Simulation summary

With r²SCAN, we obtain for La2Ni4As3P (space group #115) an interband ε2 (0.5 eV) of 52, an interband ε2 (0.75 eV) of 45, an interband ε2 (1 eV) of 28, an interband ε2 (1.25 eV) of 19, an interband ε2 (1.5 eV) of 15 and an interband ε2 (2 eV) of 14. With r²SCAN, we obtain for Sc2AgAu4Al (space group R-3m) an interband ε2 (0.5 eV) of 130, an interband ε2 (0.75 eV) of 66, an interband ε2 (1 eV) of 44, an interband ε2 (1.25 eV) of 23, an interband ε2 (1.5 eV) of 14 and an interband ε2 (2 eV) of 6.8. Calculations on HfRhPtAu (space group I-4m2) with r²SCAN yield an interband ε2 (3 eV) of 15 and an interband ε2 (5 eV) of 13. With r²SCAN, we obtain for WAl14 (space group #136) an interband ε2 (0.5 eV) of 191, an interband ε2 (0.75 eV) of 127, an interband ε2 (1 eV) of 95, an interband ε2 (1.25 eV) of 77, an interband ε2 (1.5 eV) of 58 and an interband ε2 (2 eV) of 44. Calculations on TaSbS4 (space group #10) with r²SCAN+rVV10 yield an interband ε2 (3 eV) of 5.0 and an interband ε2 (5 eV) of 11. With r²SCAN, we obtain for TaRhB (space group #63) an interband ε2 (3 eV) of 20 and an interband ε2 (5 eV) of 11. Calculations on MgZr2Mn (space group #123) with r²SCAN yield an interband ε2 (3 eV) of 11 and an interband ε2 (5 eV) of 6.9. With r²SCAN, we obtain for Ca2Pt3Ge5 (space group #72) an interband ε2 (3 eV) of 12 and an interband ε2 (5 eV) of 8.3. Calculations on NaRh2O4 (space group Pnma) with r²SCAN yield an interband ε2 (0.5 eV) of 20, an interband ε2 (0.75 eV) of 7.3, an interband ε2 (1 eV) of 6.3, an interband ε2 (1.25 eV) of 7.2, an interband ε2 (1.5 eV) of 4.9 and an interband ε2 (2 eV) of 2.4. With r²SCAN, we obtain for V2W2Cr (space group #12) an interband ε2 (3 eV) of 21 and an interband ε2 (5 eV) of 19. Calculations on Zr2N (space group #136) with r²SCAN yield an interband ε2 (0.5 eV) of 23, an interband ε2 (0.75 eV) of 27, an interband ε2 (1 eV) of 26, an interband ε2 (1.25 eV) of 21, an interband ε2 (1.5 eV) of 16 and an interband ε2 (2 eV) of 13. With r²SCAN+rVV10, we obtain for La3FeBi (space group #160) an interband ε2 (3 eV) of 21 and an interband ε2 (5 eV) of 8.5. With r²SCAN, we obtain for Mg2NiAg (space group #123) an interband ε2 (3 eV) of 8.9 and an interband ε2 (5 eV) of 3.7. With r²SCAN, we obtain for Pd4Au4Sn (space group #139) an interband ε2 (3 eV) of 12 and an interband ε2 (5 eV) of 5.9. With r²SCAN, we obtain for Y2PdZn7 (space group P-4m2) an interband ε2 (3 eV) of 7.3 and an interband ε2 (5 eV) of 7.2. With r²SCAN, we obtain for Sc6Cu2Zn (space group #71) an interband ε2 (3 eV) of 8.9 and an interband ε2 (5 eV) of 5.7. With r²SCAN, we obtain for Ta4AuAlC2 (space group P-6m2) an interband ε2 (3 eV) of 18 and an interband ε2 (5 eV) of 8.8. With r²SCAN, we obtain for Hf2TiIrAu2Al3 (space group #38) an interband ε2 (3 eV) of 12 and an interband ε2 (5 eV) of 8.9. Calculations on Y2MgRh2 (space group #71) with r²SCAN yield an interband ε2 (0.5 eV) of 34, an interband ε2 (0.75 eV) of 45, an interband ε2 (1 eV) of 28, an interband ε2 (1.25 eV) of 18, an interband ε2 (1.5 eV) of 17 and an interband ε2 (2 eV) of 16. Calculations on YSc3Au2 (space group #26) with r²SCAN yield an interband ε2 (0.5 eV) of 38, an interband ε2 (0.75 eV) of 26, an interband ε2 (1 eV) of 26, an interband ε2 (1.25 eV) of 25, an interband ε2 (1.5 eV) of 24 and an interband ε2 (2 eV) of 15. With r²SCAN, we obtain for Sc4RuCu2In (space group #166) an interband ε2 (3 eV) of 10 and an interband ε2 (5 eV) of 11. Calculations on Ti4AlAsN2 (space group #187) with r²SCAN yield an interband ε2 (3 eV) of 13 and an interband ε2 (5 eV) of 9.9. With r²SCAN, we obtain for Mn5NiRh4 (space group #123) an interband ε2 (0.5 eV) of 68, an interband ε2 (0.75 eV) of 31, an interband ε2 (1 eV) of 26, an interband ε2 (1.25 eV) of 28, an interband ε2 (1.5 eV) of 26 and an interband ε2 (2 eV) of 17. Calculations on ScPdIn2 (space group #139) with r²SCAN yield an interband ε2 (3 eV) of 14 and an interband ε2 (5 eV) of 6.6. Calculations on Zn7Al (space group #187) with r²SCAN yield an interband ε2 (0.5 eV) of 52, an interband ε2 (0.75 eV) of 13, an interband ε2 (1 eV) of 8.2, an interband ε2 (1.25 eV) of 28, an interband ε2 (1.5 eV) of 64 and an interband ε2 (2 eV) of 57. Calculations on Hf6InSb2 (space group #189) with r²SCAN yield an interband ε2 (3 eV) of 11 and an interband ε2 (5 eV) of 9.2. Calculations on BaPt4In (space group #216) with r²SCAN yield an interband ε2 (3 eV) of 16 and an interband ε2 (5 eV) of 7.0. Calculations on Ti3Rh2Pt2 (space group #12) with r²SCAN yield an interband ε2 (3 eV) of 27 and an interband ε2 (5 eV) of 11. With r²SCAN, we obtain for LaAu3Sn (space group #63) an interband ε2 (3 eV) of 8.9 and an interband ε2 (5 eV) of 6.7. With r²SCAN, we obtain for Mg4HfAu5 (space group #123) an interband ε2 (0.5 eV) of 114, an interband ε2 (0.75 eV) of 55, an interband ε2 (1 eV) of 33, an interband ε2 (1.25 eV) of 25, an interband ε2 (1.5 eV) of 24 and an interband ε2 (2 eV) of 15. Calculations on BaRh5Sb2 (space group #71) with r²SCAN yield an interband ε2 (3 eV) of 10 and an interband ε2 (5 eV) of 5.1. Calculations on Nb6VRu5 (space group Cmmm) with r²SCAN yield an interband ε2 (0.5 eV) of 104, an interband ε2 (0.75 eV) of 66, an interband ε2 (1 eV) of 48, an interband ε2 (1.25 eV) of 42, an interband ε2 (1.5 eV) of 39 and an interband ε2 (2 eV) of 36.